## amorphous 2:1:1 indium-gallium-zinc oxide, O atom (bonded to 2 In and 1 Ga; 3.89 Å from the defect) at an O vacancy with one H 2.6 Å away (charge -1; as H on metal; the missing O was bonded to 3 In; the metals nearest to the vacant site are In at 1.7 Å, In at 1.8 Å, In at 2.3 Å, In at 3.1 Å and Ga at 3.4 Å)
r2SCAN meta-GGA results
remark: such values missed their lab check; a learned potential made the glass; it may ionize in a larger cell; metals trap two of the electrons, and in HSE06 such forms are almost never as stable as charge +1
C_Q(¹⁷O): 3.68 MHz
asymmetry parameter of the nuclear quadrupole interaction: 0.81

## amorphous Ga-Zn mixed oxide with a molar Ga-to-Zn ratio of 1:2, O atom (bonded to 2 Ga and 2 Zn at 1.88 to 2.15 Å), defect-free, quenched sample 7
LAK on r2SCAN geometries results
remark: such values missed their lab check; a learned potential made the glass
C_Q(¹⁷O): 3.49 MHz

## amorphous 1:2:1 indium-gallium-zinc oxide, O atom (bonded to 1 In and 2 Ga; 2.87 Å from the defect) at an O vacancy holding one H (charge +1; as H on metal; the missing O was bonded to 2 Ga and 1 Zn; nearest metals Ga at 1.7 Å, Zn at 2.2 Å, Ga at 2.9 Å, Ga at 3.0 Å and Zn at 3.3 Å)
r2SCAN meta-GGA results
remark: such values missed their lab check; a learned potential made the glass; includes a lasting rearrangement of the glass
C_Q(¹⁷O): 4.96 MHz
asymmetry parameter of the nuclear quadrupole interaction: 0.04

## amorphous 1:4:1 indium-gallium-zinc oxide, O atom (bonded to 2 In, 1 Ga and 1 Zn; to 1 In, 1 Ga and 1 Zn without the defect; 2.54 Å from the defect) at an O vacancy with one H 2.0 Å away (charge -1; as H on metal; the missing O was bonded to 1 In and 2 Ga; the metals nearest to the vacant site are Ga at 1.5 Å, In at 1.6 Å, Ga at 2.3 Å, Ga at 3.3 Å and Zn at 3.6 Å)
r2SCAN meta-GGA results
remark: such values missed their lab check; a learned potential made the glass; metals trap two of the electrons, and in HSE06 such forms are almost never as stable as charge +1
C_Q(¹⁷O): -3.99 MHz
asymmetry parameter of the nuclear quadrupole interaction: 0.64

## amorphous 1:3:2 indium-gallium-zinc oxide, O atom (bonded to 1 In and 2 Zn; 3.46 Å from the defect) at interstitial H (charge -1; as a hydroxyl; nearest metals Zn at 2.6 Å, Zn at 2.7 Å, Ga at 2.7 Å, In at 2.8 Å and Ga at 2.9 Å)
r2SCAN meta-GGA results
remark: such values missed their lab check; a learned potential made the glass; metals trap two of the electrons, and in HSE06 such forms are almost never as stable as charge +1
C_Q(¹⁷O): 5.02 MHz
asymmetry parameter of the nuclear quadrupole interaction: 0.22

## amorphous Ga-Zn oxide (Ga:Zn = 2:1), O atom (bonded to 2 Ga and 1 Zn; 2.71 Å from the defect) at interstitial H (charge -1; as H on metal; nearest metals Zn at 1.6 Å, Ga at 1.9 Å, Ga at 2.9 Å, Ga at 2.9 Å and Ga at 3.0 Å)
HSE06 on r2SCAN geometries results
remark: such values missed their lab check; a learned potential made the glass; usually not the lowest form at this charge
C_Q(¹⁷O): 6.08 MHz

## amorphous In-Ga mixed oxide with a molar In-to-Ga ratio of 1:1, O atom (neighbours Ga at 1.92 Å (which has 5 O), Ga at 2.05 Å (4 O), In at 2.19 Å (6 O), In at 2.21 Å (4 O); 2.43 Å from the defect) at an O vacancy holding one H (charge +1; as H on metal; the missing O was bonded to 1 In and 2 Ga; nearest metals Ga at 1.6 Å, In at 2.1 Å, Ga at 2.1 Å, In at 3.5 Å and Ga at 3.7 Å)
r2SCAN meta-GGA results
remark: such values missed their lab check; a learned potential made the glass
C_Q(¹⁷O): 1.04 MHz
asymmetry parameter of the nuclear quadrupole interaction: 0.44

## amorphous In-Zn mixed oxide with a molar In-to-Zn ratio of 5:1, O atom (bonded to 3 In; 2.69 Å from the defect) at an O vacancy holding two H (charge 0; as two H on metals; the missing O was bonded to 3 In; nearest metals In at 1.8 Å, In at 2.3 Å, In at 2.4 Å, In at 3.1 Å and In at 3.3 Å)
r2SCAN meta-GGA results
remark: such values missed their lab check; a learned potential made the glass
C_Q(¹⁷O): 4.73 MHz
asymmetry parameter of the nuclear quadrupole interaction: 0.33

## amorphous Ga-Zn mixed oxide with a molar Ga-to-Zn ratio of 1:5, O atom (bonded to 2 Ga and 1 Zn; to 2 Ga and 2 Zn without the defect; 3.85 Å from the defect) at interstitial H (charge -1; as a hydroxyl; nearest metals Zn at 2.3 Å, Zn at 2.5 Å, Zn at 2.8 Å, Zn at 3.0 Å and Zn at 3.4 Å)
HSE06 on r2SCAN geometries results
remark: such values missed their lab check; a learned potential made the glass; metals trap two of the electrons, and in HSE06 such forms are almost never as stable as charge +1; includes a lasting rearrangement of the glass
C_Q(¹⁷O): 4.48 MHz

## amorphous 2:1:2 indium-gallium-zinc oxide, O atom (bonded to 2 In and 1 Zn; 3.73 Å from the defect) at interstitial H (charge -1; as a hydroxyl; nearest metals In at 2.6 Å, Zn at 2.6 Å, Zn at 2.6 Å, In at 2.7 Å and In at 2.8 Å)
r2SCAN meta-GGA results
remark: such values missed their lab check; a learned potential made the glass; it may ionize in a larger cell; metals trap two of the electrons, and in HSE06 such forms are almost never as stable as charge +1
C_Q(¹⁷O): 3.09 MHz
asymmetry parameter of the nuclear quadrupole interaction: 0.26

## amorphous In-Zn oxide (In:Zn = 1:5), O atom (bonded to 4 Zn; 2.69 Å from the defect) at interstitial H (charge -1; as H on metal; nearest metals Zn at 1.6 Å, Zn at 1.9 Å, Zn at 2.1 Å, Zn at 3.0 Å and Zn at 3.1 Å)
r2SCAN meta-GGA results
remark: such values missed their lab check; a learned potential made the glass; usually not the lowest form at this charge
C_Q(¹⁷O): 2.31 MHz
asymmetry parameter of the nuclear quadrupole interaction: 0.33

## amorphous 2:3:1 indium-gallium-zinc oxide, O atom (bonded to 3 Ga; 2.50 Å from the defect) at an O vacancy holding one H (charge +1; as H on metal; the missing O was bonded to 2 Ga and 1 Zn; nearest metals Ga at 1.7 Å, Zn at 2.2 Å, Ga at 2.2 Å, Zn at 2.8 Å and Ga at 3.2 Å)
r2SCAN meta-GGA results
remark: such values missed their lab check; a learned potential made the glass; includes a lasting rearrangement of the glass
C_Q(¹⁷O): 6.26 MHz
asymmetry parameter of the nuclear quadrupole interaction: 0.28

## amorphous InGaZnO4 cooled from the melt at 270 K/ps, O atom (bonded to 1 In, 1 Ga and 2 Zn; 2.62 Å from the defect) at an O vacancy with one H 4.0 Å away (charge +1; as H on metal; the missing O was bonded to 1 In and 2 Zn; the metals nearest to the vacant site are Zn at 1.8 Å, In at 2.2 Å, Zn at 2.3 Å, In at 2.8 Å and Ga at 3.1 Å)
r2SCAN meta-GGA results
remark: such values missed their lab check; a learned potential made the glass; includes a lasting rearrangement of the glass; the sign means little, as η is near 1
C_Q(¹⁷O): -3.24 MHz
asymmetry parameter of the nuclear quadrupole interaction: 0.94

## amorphous 1:1:2 indium-gallium-zinc oxide, O atom (bonded to 1 Ga and 3 Zn; 3.00 Å from the defect) at an O vacancy holding one H (charge -1; as H on metal; the missing O was bonded to 1 In, 1 Ga and 2 Zn; nearest metals In at 2.0 Å, Zn at 2.0 Å, Zn at 2.1 Å, Ga at 2.2 Å and Zn at 3.4 Å)
LAK on r2SCAN geometries results
remark: such values missed their lab check; a learned potential made the glass; metals trap two of the electrons, and in HSE06 such forms are almost never as stable as charge +1
C_Q(¹⁷O): 3.27 MHz

## Ga2O3 in the amorphous state, O atom (bonded to 3 Ga; 3.09 Å from the defect) at interstitial H (charge -1; as a hydroxyl; nearest metals Ga at 2.4 Å, Ga at 2.5 Å, Ga at 2.6 Å, Ga at 2.6 Å and Ga at 2.9 Å)
LAK on r2SCAN geometries results
remark: such values missed their lab check; a learned potential made the glass; metals trap two of the electrons; includes a lasting rearrangement of the glass
C_Q(¹⁷O): 4.14 MHz

## amorphous In-Ga mixed oxide with a molar In-to-Ga ratio of 1:5, O atom (bonded to 3 Ga; 3.60 Å from the defect) at interstitial H (charge -1; as a hydroxyl; nearest metals Ga at 2.5 Å, In at 2.7 Å, Ga at 2.7 Å, Ga at 2.9 Å and Ga at 2.9 Å)
HSE06 on r2SCAN geometries results
remark: such values missed their lab check; a learned potential made the glass; metals trap two of the electrons, and in HSE06 such forms are almost never as stable as charge +1
C_Q(¹⁷O): 6.33 MHz